First-principles data

formula, space group, system, experimental value, theory, result
ScHfI6, "R3, rhombohedral", -, -, r2SCAN+rVV10, heat of formation -1.16 eV atom⁻¹
Ba3(BO3)2 (barium orthoborate), "R-3c, rhombohedral", -, -, r2SCAN+rVV10, effective hole mass mh* along the direction of largest mass 16.81 m0; energy separation between the highest and second-highest valence bands at the VBM k-point 0.02 eV; smallest vertical gap to the next band up among states near the conduction band edge 0.03 eV; minimum VB1–VB2 splitting over states near the VBM 0.00 eV; splitting between the spin-up and spin-down conduction band minima 0.00 eV; depth of the highest opposite-spin valence state below the valence band maximum 0.00 eV
SrAl(HF2)F4, "C2, monoclinic", gap: G0W0, -, the Bethe-Salpeter equation (on r2SCAN's bands), "BSE-calculated electron–hole binding energy of the lowest-lying spin-singlet exciton 1.349 eV; energy separation from S1 to the first bright excitonic state 0.000 meV; energy spacing from the lowest singlet exciton (S1) to the first nondark one 0.000 meV; total oscillator strength f_tot of the first bright exciton 0.46 per nm³; oscillator strength f of the lowest-energy bright exciton, maximized over light polarization 1.4 per nm³; ΔEST 108.4 meV"
In3Cr5O12, "I2_13, cubic", -, -, r2SCAN+U, "m*_DOS,e 0.77 m0; smallest vertical gap to the next band up among states near the conduction band edge 0.10 eV; smallest principal value of the conduction-band effective mass tensor 1.97 m0; heaviest principal electron mass 1.97 m0; interband spacing to the next-higher band at the electron band edge 0.23 eV; density of states effective mass of holes mdh 12.78 m0"
HfMoSb, "I4/mmm, tetragonal", -, -, r²SCAN, total magnetic moment per atom 0.00 Bohr magnetons per atom
LiBe2BS4, "I-4, tetragonal", -, -, a symmetry test for polarity (on r2SCAN's structure), intrinsic ferroelectric switching field Esw 0.0 MV/cm
ThRhSi3, "I4mm, tetragonal", -, -, r²SCAN, ρ_calc 7.93 g cm⁻³; decomposition energy (negative if stable) -11 meV atom⁻¹; cohesive energy of the solid 5.90 eV atom⁻¹; N(EF) 0.31 per eV per atom
Na2TmTl5, "P4/mmm, tetragonal", -, -, "PBEsol, fully quasi-harmonic", fully quasi-harmonic average linear thermal expansivity at 300 K using the PBEsol functional 43.5 ppm/°C
BiAlSeCl4, "I-4, tetragonal", -, -, HSE06, theoretical bandgap energy 3.42 eV
YBe2, Fd-3m, -, -, r²SCAN, total magnetic moment per atom 0.00 Bohr magnetons per atom
As2SeS2, "P2_1, monoclinic", -, "As2SeS2 (amorphous): optical gap 1.79 eV (298 K, photon energy where absorption coefficient is about 8 cm-1, optical transmission)", r2SCAN+rVV10, theoretical bandgap energy 1.71 eV
ScHfSb, "P4/nmm, tetragonal", -, -, isotropic Eliashberg theory in PBEsol, isotropic Eliashberg Tc 0.2 K
Cs2PdSb2, "Cmcm, orthorhombic", -, -, r2SCAN+rVV10, heat of formation -0.62 eV atom⁻¹
VCo, "P4/mmm, tetragonal", treated as non-magnetic, -, r²SCAN, ρ_calc 8.00 g cm⁻³; cohesive energy of the solid 4.72 eV atom⁻¹; N(EF) 1.08 per eV per atom
Li12Cd3Al3Sn2, "R3m, rhombohedral", -, -, r²SCAN, total magnetic moment per atom 0.00 Bohr magnetons per atom
K2NbSbO6, R-3m, -, -, G0W0 from r2SCAN (with r2SCAN's spin-orbit coupling added), "theoretical minimum direct band gap (G0W0+SOC) 3.54 eV; theoretical ΔEg (direct minus fundamental, SOC-corrected G0W0) 0.00 eV"